Fe3MoO6 (space group #2) by r2SCAN+U, by a search for non-collinear orders => net magnetic moment (non-collinear calculation) 2.00 μB per formula unit
MgMn3Al2Ge2 (space group #115) by r2SCAN, by a search for non-collinear orders => net magnetic moment (non-collinear calculation) 5.91 μB per formula unit
Ca4Ru3SbO14 (space group #166) by r2SCAN, by a search for non-collinear orders => net magnetic moment (non-collinear calculation) 0.00 μB per formula unit
pyrochlore Ca2Ru2O7 by r2SCAN, by a search for non-collinear orders => net magnetic moment (non-collinear calculation) 0.00 μB per formula unit
TaWO5 (space group #15) by r2SCAN+U, by a search for non-collinear orders => net magnetic moment (non-collinear calculation) 0.00 μB per formula unit
YCu3AlTc3O12 (space group #148) by r2SCAN+U, by a search for non-collinear orders => net magnetic moment (non-collinear calculation) 2.48 μB per formula unit
CaMnFe4O8 (space group #160) by r2SCAN+U, by a search for non-collinear orders => net magnetic moment (non-collinear calculation) 0.00 μB per formula unit
Mn3ReN4 (space group #215) by r2SCAN, by a search for non-collinear orders => net magnetic moment (non-collinear calculation) 0.00 μB per formula unit
Fe3O4 (space group P21/m) by r2SCAN+U, by a search for non-collinear orders => net magnetic moment (non-collinear calculation) 1.17 μB per formula unit
Sr3CaAl2Ru2O12 (space group #134) by r2SCAN, by a search for non-collinear orders => net magnetic moment (non-collinear calculation) 0.00 μB per formula unit
Cu5FeAlRh5O13 (space group #156) by r2SCAN+U, by a search for non-collinear orders => net magnetic moment (non-collinear calculation) 0.00 μB per formula unit
Na2MnNb2O5 (space group #160) by r2SCAN+U, by a search for non-collinear orders => net magnetic moment (non-collinear calculation) 0.00 μB per formula unit
CuO (space group #84) by r2SCAN+U, by a search for non-collinear orders => net magnetic moment (non-collinear calculation) 0.00 μB per formula unit
Cu6ThO8 (space group Fm-3m) by r2SCAN+U, by a search for non-collinear orders => net magnetic moment (non-collinear calculation) 0.00 μB per formula unit
CuFeSc2O5 (space group P63/mmc) by r2SCAN+U, by a search for non-collinear orders => net magnetic moment (non-collinear calculation) 0.00 μB per formula unit
CsFeO2 (space group #136) by r2SCAN+U, by a search for non-collinear orders => net magnetic moment (non-collinear calculation) 0.00 μB per formula unit
V3MoO6 (space group #146) by r2SCAN+U, by a search for non-collinear orders => net magnetic moment (non-collinear calculation) 0.00 μB per formula unit
MnFe2O4 (space group #156) by r2SCAN+U+rVV10, by a search for non-collinear orders => net magnetic moment (non-collinear calculation) 0.00 μB per formula unit
Cs3NaFe12O20 (space group #202) by r2SCAN+U, by a search for non-collinear orders => net magnetic moment (non-collinear calculation) 0.00 μB per formula unit
Fe3ScO6 (space group P21) by r2SCAN+U, by a search for non-collinear orders => net magnetic moment (non-collinear calculation) 1.29 μB per formula unit
TiTcO4 (space group #1) by r2SCAN+U, by a search for non-collinear orders => net magnetic moment (non-collinear calculation) 0.00 μB per formula unit
MnFe6In3GaTiO18 (space group #7) by r2SCAN+U, by a search for non-collinear orders => net magnetic moment (non-collinear calculation) 0.46 μB per formula unit
Mg2Fe2O5 (space group #164) by r2SCAN, by a search for non-collinear orders => net magnetic moment (non-collinear calculation) 0.00 μB per formula unit
Mn2CoRu5 (space group #25) by r2SCAN, by a search for non-collinear orders => net magnetic moment (non-collinear calculation) 0.81 μB per formula unit